Calculated properties

Crystal & Space group & System & Method & Result \\
\hline
LaPt3As & P4/nmm & - & r²SCAN & bulk modulus B 153 GPa \\
MgZn7Sn8As16 & I-4 & (213) surface & r²SCAN & γ$_{surf}$ 0.76 J/m² \\